Calculated properties

Task: estimate the r2SCAN+U result for CsNa2CeI6 (R3).
Answer: band centre from the valence band top (filled shells, I 5p) -1.36 eV

Q: What does DFT-r2SCAN give for BaCuScSeS2 (Cmcm, orthorhombic)?
A: The band centre from the valence band top (filled shells, Se 4p) is -3.26 eV, the electrons per atom (filled shells, S 3p) is 5.1 and the band centre from the valence band top (filled shells, S 3p) is -3.05 eV.

Q: What does r2SCAN+rVV10 give for AgInTeS (I212121, orthorhombic)?
A: The band centre from the valence band top (filled shells, Te 5s) is -10.92 eV, the electrons per atom (filled shells, Te 5p) is 4.5, the band centre from the valence band top (filled shells, Te 5p) is -2.32 eV, the electrons per atom (filled shells, S 3p) is 4.8 and the band centre from the valence band top (filled shells, S 3p) is -3.13 eV.

Q: What does r2SCAN+U+rVV10 give for TlCuFeBr5 (C2/c, monoclinic)?
A: The band centre from the valence band top (filled shells, Fe 3d) is -4.29 eV, the electrons per atom (filled shells, Br 4p) is 5.5 and the band centre from the valence band top (filled shells, Br 4p) is -2.32 eV.

Task: estimate the r2SCAN+rVV10 result for CsTl3Br6 (P21/c, monoclinic).
Answer: band centre from the valence band top (filled shells, Br 4p) -1.40 eV

Q: What does r2SCAN+rVV10 give for Na2LaScTe4 (P2/m)?
A: The band centre from the valence band top (filled shells, Te 5s) is -10.16 eV, the electrons per atom (filled shells, Te 5p) is 4.8 and the band centre from the valence band top (filled shells, Te 5p) is -1.76 eV.

Task: estimate the DFT-r2SCAN result for Pb2ScUS6 (P21/c, monoclinic).
Answer: band centre from the valence band top (filled shells, U 5f) -0.85 eV, electrons per atom (filled shells, S 3p) 4.6 and band centre from the valence band top (filled shells, S 3p) -1.97 eV

Task: estimate the r2SCAN+U+rVV10 result for Tl2AgMoCl6 (R-3m, rhombohedral).
Answer: band centre from the valence band top (filled shells, Mo 4d) -2.76 eV, electrons per atom (filled shells, Cl 3p) 5.5 and band centre from the valence band top (filled shells, Cl 3p) -2.58 eV